First-principles data

hexagonal La2O3 (P-3m1), Ge on La's site, charge 0, spin 1/2, about C3v symmetry, nucleus: La with 7 O at 2.38 to 2.76 Å, 5.22 Å from the atom with the most spin, mean of 3 alike by DD-PBE0 on HSE06 geometries (remark: this charge is never the stable one; the isotropic part lacks core polarization) → isotropic ¹³⁹La hyperfine coupling a 8.61 MHz, axial ¹³⁹La hyperfine coupling b (A∥ = a + 2b) 0.17 MHz